Calculated properties

formula  space group  system  theory  remark  ΔEf [eV]
WMo₃S₂Te₆  Imm2  neutral native W interstitial, vs. pure elements, 24 atoms/cell  r2SCAN  doubtful: it includes the strain energy of another functional's geometry  4.2